Ge2SiO6 (#72) by DFT (r2SCAN) → density 3.30 g/cm³, cohesive energy 5.42 eV/atom